First-principles data

Task: estimate the r²SCAN+D3(BJ) result for C7H5Br2NO2 (P-1) (at 1 GPa) (remark: doubtful).
Answer: m_e* 5.22 mₑ